r2SCAN+SOC gives Ta2As2P in Cm (remark: doubtful: it includes the strain energy of another functional's geometry) an enthalpy of formation of -0.5 eV/atom.

HSE predicts that TaMnIrNi in Pmmm (remark: doubtful: it includes the strain energy of another functional's geometry) has an enthalpy of formation of -0.3 eV/atom.

SevenNet-0 (machine-learned potential) gives FeIrPtGa in F-43m an enthalpy of formation of -0.3 eV/atom.

HSE gives Au2SiSe3 in Cmc21 (remark: doubtful: it relaxed to a cell whose proportions differ from the given one's by over 8%) an enthalpy of formation of -0.3 eV/atom.

r2SCAN+rVV10 gives Rh4NiAl5 in P4/mmm an enthalpy of formation of -1.0 eV/atom.

LDA gives V2Cu5Ni in P-4m2 an enthalpy of formation of 0.1 eV/atom.

SCAN gives FeCo2Zn in Fm-3m (remark: doubtful: it includes the strain energy of another functional's geometry) an enthalpy of formation of -0.1 eV/atom.

r²SCAN gives ScHf4Tl5 in P4/mmm (remark: doubtful: it includes the strain energy of another functional's geometry) an enthalpy of formation of 0.0 eV/atom.